DFT results

3R-CuAlO2, +1.6% biaxial strain in the (0001) plane by DFT-r2SCAN -> energy relative to the unstrained structure 5.018 meV/atom, mean in-plane stress σ_∥ (positive = tensile) 5.606 GPa